formula  symmetry  case  method  remark  result
Ag/1T-HfS2 monolayer (single adatom)  -  -  HSE06//r²SCAN+rVV10  the same calculation in r2SCAN+rVV10 missed its lab check on barriers; the program warned about an electronic state; may depend on the cell and k-mesh  lowest hopping diffusion barrier 0.135 eV
rutile GeO2  -  Hg incorporated on the Ge sublattice, ground-state configuration in each charge state  r2SCAN  not checked against measurements  algebraically smallest eigenvalue of Pij, the elastic dipole tensor, in the -2 charge state with EF at the valence-band edge (positive if the crystal expands) 20.3 eV; elastic dipole tensor, middle principal component, q = -2, EF at VBM, positive if the defect expands the lattice 35.7 eV; maximum eigenvalue of the elastic dipole tensor Pij for q = -2 and EF = E_VBM (positive = expansive) 37.2 eV
reaction Sc(N(CH3)2)2* + H* → Sc(N(CH3)2)* + HN(CH3)2* on Sc/Si-terminated ScSi(010) (axes c < a < b)  -  -  harmonic transition-state theory on rev-vdW-DF2  this method missed its lab check on barriers; the saddle is only one stage's, and another may be higher; DFT didn't follow the whole path  300 °C reverse rate constant per site at unit coverages, log10(k/s⁻¹) 12.3
a-InZnO (In:Zn = 1:2)  -  Zn atom (bonded to 4 O; 2.40 Å from the defect) at interstitial H (charge -1; as a hydroxyl; nearest metals Zn at 2.2 Å, Zn at 2.4 Å, Zn at 2.5 Å, Zn at 2.5 Å and Zn at 2.6 Å)  LAK on r²SCAN geometries  such values missed their lab check; a learned potential made the glass; it may ionize in a larger cell; metals trap two of the electrons, and in HSE06 such forms are almost never as stable as charge +1; includes a lasting rearrangement of the glass  nuclear quadrupole coupling constant C_Q of ⁶⁷Zn 25.0 MHz
first transition state in the aqueous cleavage of the Si-O bond of Si(OH)2-O in the ring Si(OH)2O(SiH2O) (a cluster model of strained SiO2) by two HF  -  3 further explicit waters, etchant at 1 mol/L, its parts already together, associative path; at this point: Si-F forms and 4 H transfers  B3LYP-D4/C-PCM  -  length of the Si–O bond to the leaving group 1.688 Å; imaginary frequency (absolute value) 186 cm⁻¹; length of the partially formed Si-F bond 2.298 Å; ∠(forming bond, bond to LG) 81 deg
Ga dangling-bond centre with two As and one O neighbours near the interface of Al2O3 and cation-terminated In0.5Ga0.5As(001)  -  0.5 Å into the In0.5Ga0.5As from interface 1, the upper cation-terminated (001) face of In0.5Ga0.5As against Al2O3, total charge 0, reaction: among the atoms of Ga• + NH3, a step that breaks N-H and forms Ga-H and Al-O  RPBE  one path at one site in one model; a more direct path may be much lower; not checked against measurements  energy barrier from the initial state to the transition state 1.49 eV
MoN  Pnma  one added atom of palladium, having replaced one N by kick-out, that N pushed off its site  r2SCAN  -  Bader charge on Pd -0.71 e; atomic magnetic moment of palladium 0 Bohr magnetons; relaxation volume 22.7 Å^3; shortest palladium-molybdenum distance 2.40 Å; shortest palladium-nitrogen distance 2.68 Å
MoSi2  I4/mmm  cleavage through a sheet of As on Si sites in the (001) plane, C11b structure, 2.44 As per nm² or 1 per 4 primitive cells of the plane, neutral cell, cut between atomic planes 1.33 Å apart, with Si outermost on both sides  RPBE on rescaled r²SCAN geometries  not checked against measurements  change in relaxed work of separation per As atom (bulk-to-surface segregation energy, negative if embrittling) -1.63 eV; relaxed (W_sep − W_sep,pure)/W_sep,pure -14.4 %; relaxed work of separation W_sep (both surfaces combined) 3.72 J m⁻²
pre-reaction complex of the gas-phase ligand exchange Co(CH2CHCH2)(CO)3 + Al(CH3)3 → Co(CH3)(CO)3 + Al(CH2CHCH2)(CH3)2  -  calculated as a singlet  ωB97X-D3(BJ)  -  Al-C bond distance (bond that forms during the reaction) 3.13 Å; Mayer bond order (MBO) of the Al–C bond created during the reaction 0.03
AlN(10-10), with one F on each top Al and one H on each top N  -  etch step *Al + *NH2 + HBr(g) → *Al-Br + NH3(g) (HBr turning NH2 into NH3; once the site has reacted with 1 HBr), 0.93 nm² cell  r²SCAN+rVV10  not checked against measurements; a higher saddle may lie on the way; a lower path may exist; includes the relief of any strain from the step before; the reference surface relaxed to a lower form; the saddle covers only a later part of the step  E(TS) − E(adsorbed reactants) 3.00 eV; ΔETS vs. isolated reactants 2.57 eV
α-cristobalite SiO2(101) with a single-silanol density of 4.9 nm⁻²  -  band of the bend of CH bonded to two C and Hf (the 6th highest in wavenumber of 6 such; 6 modes per cell) at the reacting site after the step O-H* + HfCp2Me2 → O-Hf(C5H5)2Me* + CH4, in-plane cell area of 1.6 nm²  r²SCAN+rVV10  such values missed their lab check in r2SCAN+rVV10; the product may have lower forms  position of the band's lowest-lying mode in the harmonic approximation 807 cm⁻¹; position of the band's highest-lying mode in the harmonic approximation 847 cm⁻¹; harmonic frequency ω seen with the IR field perpendicular to the surface plane 829 cm⁻¹; harmonic wavenumber for an electric field parallel to the surface 822 cm⁻¹
WC  P-6m2  WC-type, (0001)[1-100] shear under a constant hydrostatic pressure of 4 GPa, other stress components relaxed, stress and strain relative to the hydrostatic state  r2SCAN  -  strain along the plane normal under 1.4% shear 0.0 %; strain along the plane normal under 3.5% shear 0.0 %; strain along the plane normal under 7% shear 0.2 %; strain along the plane normal under 10.5% shear 0.4 %; strain along the plane normal under 12.2% shear 0.5 %; strain along the plane normal under 14% shear 0.7 %
Co atom inserted into amorphous Ga2O3  -  charge +3, Fermi level at the gap centre, ⟨lowest-energy site⟩ averaged over the simulation cells  PBEsol on r²SCAN geometries  not checked against measurements; a learned potential made the glass  solution energy referenced to bulk Co -0.30 eV; solution energy with a gas-phase Co atom as reference -6.12 eV
a-GaZnO (Ga:Zn = 1:1)  -  O atom (neighbours Ga at 1.85 Å (which has 4 O), Ga at 1.88 Å (4 O), Ga at 1.91 Å (4 O)), quenched sample no. 7, free of defects, convolved with a 1 eV broadening function, energies calibrated on the observed peak of ZnO  LAK with a full core hole on r²SCAN geometries  such values missed their lab check; a learned potential made the glass  photon energy at which the O K-edge absorption cross section first reaches 0.25 Mb 533.29 eV; center of gravity of the O K-edge absorption from 528 to 548 eV 538.65 eV; energy of the 1st of 3 peaks in the oxygen K-edge X-ray absorption spectrum 535.7 eV; O K-edge XAS peak position (peak 2 of 3) 537.6 eV; energy position of peak 3 of 3 in the O K-edge absorption spectrum 543.4 eV
antipolar orthorhombic Hf0.5Zr0.5O2 (Pbca) with 12.5% of the cations replaced by Ta and 6.25% of the anions by N  -  fully relaxed Hf14Zr14Ta4O60N4 supercell, one special quasi-random structure  LDA  not checked against measurements  total energy difference with respect to the polar Pca2_1 polymorph -9.0 meV per formula unit
(V_O + N) complex near the interface of an amorphous Al2O3 layer on ZnO(11-20)  -  located in ZnO, interface 1 at a distance of 0.5 Å  HISS  one site in one model; the defect moves or rebonds away from this site; an unsure charge correction; its depth differs with its charge; not checked against measurements  energy released on binding a free N atom when EF lies at the top of the ZnO valence band 6.20 eV
amorphous 1:3:6 indium-gallium-zinc oxide  -  O atom (neighbours Ga at 1.85 Å (which has 4 O), Zn at 1.97 Å (3 O), Zn at 2.04 Å (5 O), Zn at 2.21 Å (4 O); 2.92 Å from the defect) at an O vacancy (charge 0; the missing O was bonded to 1 Ga and 3 Zn; nearest metals Ga at 1.6 Å, Zn at 1.6 Å, Zn at 2.1 Å, Zn at 2.4 Å and Ga at 3.4 Å)  LAK on r²SCAN geometries  such values missed their lab check; a learned potential made the glass  ¹⁷O quadrupole coupling constant (C_Q) -3.01 MHz; electric-field-gradient (EFG) asymmetry η 0.72
a-InZnO (In:Zn = 5:1)  -  Zn atom (neighbours O at 1.96 and 1.97 Å; H at 1.64 Å; nearest metal Zn at 2.73 Å; 1.47 Å from the defect) at an O vacancy with one H 2.3 Å away (charge -1; as H on metal; the missing O was bonded to 1 In and 2 Zn; the metals nearest to the vacant site are Zn at 1.5 Å, Zn at 1.6 Å, In at 1.8 Å, In at 3.0 Å and In at 3.7 Å)  r²SCAN ΔSCF  not checked against measurements; a learned potential made the glass; it may ionize in a larger cell; metals trap two of the electrons, and in HSE06 such forms are almost never as stable as charge +1; without the cell's charged background, about 0.2 eV higher per unit of positive charge  Zn 2p binding energy relative to the average for zinc in the defect-free film 0.08 eV
CH3C(O)CHCCH2 on Al/Cu-terminated η2-CuAl(001) (axis setting b < c < a)  -  -  rev-vdW-DF2  -  ΔZPE of adsorption 0.06 eV; q_ads (Bader) -1.61 e; work-function difference between the surface with and without the adsorbate, one adsorbate per 1.23 nm² -0.15 eV; wavenumber of the stiffest harmonic adsorbate mode 3060 cm⁻¹
rhombohedral LaAlO3  -  complex of Hf incorporated on the Al sublattice and a missing La atom, q = -2  r2SCAN  -  mean Bader charge on the 3 O atoms in the lower-valued of 2 groups at 3.3 Å from the defect centre -1.54 e; Bader charge on a single O atom at 3.3 Å from the defect centre, the higher of 2 distinct values there -1.47 e; q_Bader(O) for one atom 3.4 Å from the defect center -1.47 e; q_Bader(O) for one atom 4.1 Å from the defect center -1.56 e; q_Bader(O) for one atom 4.2 Å from the defect center -1.55 e; q_Bader(O) for one atom 4.3 Å from the defect center -1.55 e
a-InZnO (In:Zn = 1:3)  -  In atom (bonded to 5 O; 3.97 Å from the defect) at an O vacancy (charge +2; the missing O was bonded to 4 Zn; nearest metals Zn at 1.5 Å, Zn at 1.9 Å, Zn at 2.8 Å, Zn at 2.9 Å and Zn at 3.0 Å)  r2SCAN  such values missed their lab check, which had only other elements; a learned potential made the glass; includes a lasting rearrangement of the glass  nuclear quadrupole interaction constant C_Q(¹¹⁵In) 125 MHz; electric-field-gradient (EFG) asymmetry η 0.50
Nb atom inserted into amorphous Ru72B28  -  optimized from starting points in the largest free-volume pockets, avg. over sites  RPBE on r²SCAN geometries  the same calculation in r2SCAN missed its lab check; a learned potential made the glass; other atoms move most in some hops; single hops understate the barrier to diffusion  lowest barrier for a single hop 2.29 eV
amorphous 1:1:2 indium-gallium-zinc oxide  -  O atom (bonded to 1 In and 2 Ga at 1.81 to 2.19 Å), quenched structure 8, no defects  LAK on r²SCAN geometries  such values missed their lab check; a learned potential made the glass  ¹⁷O quadrupole coupling constant (C_Q) 5.26 MHz
gaseous InMe2(SiCl3)  -  name: dimethyl(trichlorosilyl)indium  binary-encounter-Bethe (BEB) theory on G0W0 levels//ωB97X-D3(BJ)  not checked against measurements  peak position of the electron-impact ionization cross section 69 eV
monoclinic ZrO2  P21/c  F on O's site next to Mg on Zr's site, charge 0, spin 1/2, on the O site with 3 Zr at a mean 2.09 Å, about C1 symmetry, nucleus: Zr with 7 O at 2.03 to 2.26 Å, 2.2 Å from the atom with the most spin  PBEsol on HSE06 geometries  this charge is never the stable one; the isotropic part lacks core polarization  anisotropic component (A∥ − A_iso)/2 of the ⁹¹Zr hyperfine tensor 0.40 MHz
reaction Ta(CH3)3Cl2(g) → 3/5 TaC(s) + 3/20 C(s) + 2/5 TaCl5(g) + 9/4 CH4(g)  -  -  RPBE//rev-vdW-DF2  this method missed its lab check, putting depositions too far uphill  electronic energy change of the reaction, ΔE -2.28 eV; reaction free energy ΔG(T = 200 °C, pi = 1 bar for each gas) -3.01 eV; reaction free energy ΔG(T = 300 °C, pi = 1 bar for each gas) -3.16 eV; reaction free energy ΔG(T = 400 °C, pi = 1 bar for each gas) -3.29 eV
B1 MgO  -  complex of Ga incorporated on the Mg sublattice and Li incorporated on the Mg sublattice, charge -1, spin 1/2, about C2v symmetry, nucleus: Mg with 6 O at 2.02 to 2.11 Å, 4.36 Å from the atom with the most spin, mean of 2 alike  PBEsol on HSE06 geometries  this charge is never the stable one; the isotropic part lacks core polarization  ²⁵Mg Fermi contact term a_iso -9.32 MHz; axial component b of the ²⁵Mg hyperfine tensor (A∥ = A_iso + 2b) -0.28 MHz
elementary step SiH4* + F* → SiH3* + HF* on HfSi(210) with Si termination (b < c < a setting)  -  -  harmonic transition-state theory on r²SCAN+rVV10//rev-vdW-DF2  the same calculation in rev-vdW-DF2 missed its lab check on barriers  log10 k_fwd (s⁻¹ per site, unit coverages) at 200 °C -4.6; log10 k_fwd (s⁻¹ per site, unit coverages) at 300 °C -1.5; log10 k_fwd (s⁻¹ per site, unit coverages) at 400 °C 0.8; 300 °C reverse rate constant per site at unit coverages, log10(k/s⁻¹) 9.9
a Si vacancy with added H near the interface of nitrided SiO2 on 4H-SiC(11-20)  -  2.2 Å into the 4H-SiC from interface 1  HSE06  one site in one model; the defect moves or rebonds away from this site; includes a wider rearrangement of the stack; not checked against measurements  H binding energy relative to the gas-phase atom (positive when bound, EF midway between the VBM and CBM of 4H-SiC) 3.37 eV
sapphire (Al2O3)  -  Ir in an interstitial position, ground-state configuration in each charge state  DD-r²SCAN  not checked against measurements  V_rel (q = +1, EF = VBM) 19.6 Å^3; charge-state +1 relaxation volume, Fermi level pinned to the conduction band edge 27.7 Å^3; ∂E^f/∂ε_biax, (001) plane, tensile ε > 0, q = +1, EF = VBM -372 meV/%; strain sensitivity of the defect formation energy under [100] uniaxial tensile stress, signed minimum over orientations (q = +1, Fermi level at VBM) -174 meV/%; maximum strain derivative of the defect formation energy over orientations, uniaxial tension along [100], charge state +1, Fermi level at the VBM -104 meV/%
gas-phase reaction Mo(Me-amd)3 + H2 → MoH(Me-amd)2 + HMe-amd  -  Me-amd: N,N'-dimethylacetamidinato  transition-state theory on ωB97M(2)//PBE0-D3(BJ)  not checked against measurements; oxidative addition wasn't searched  log10 of the reaction frequency per molecule (s⁻¹) in 100 Pa of co-reactant at 200 °C -13.7; log10 of the reaction frequency per molecule (s⁻¹) in 100 Pa of co-reactant at 300 °C -10.6; log10 of the reaction frequency per molecule (s⁻¹) in 100 Pa of co-reactant at 400 °C -8.4
fluorinated wurtzite-phase ZnO(10-10) carrying 11.9 F/nm²  -  surface Zn atom (bonded to 2 F and 2 O, and to F of the adsorbate; 1.3 Å below the adsorbate-free surface's top heavy atom) beside reacted XeF2 (split into FXe (on O) and F (on Zn)), at a coverage of 0.75/nm²  r²SCAN+rVV10  the surface is metastable, as it has a lower form; other products may be lower  Zn-F bond length (min) 1.95 Å; largest bond length d(Zn–F) 1.97 Å; Zn-O bond length (min) 2.12 Å; largest bond length d(Zn–O) 2.19 Å; Zn(surface)-F(adsorbate) bond distance 2.08 Å